DFT results

KNi$_{2}$P$_{4}$ (110) in I4/mmm (ISPIN = 1) was studied in DFT (PBEsol), where its surface energy equals 0.68 J/m². CaPbSiO$_{5}$ in C2/c was studied in hybrid DFT (HSE06), where its computed least direct gap equals 3.50 eV.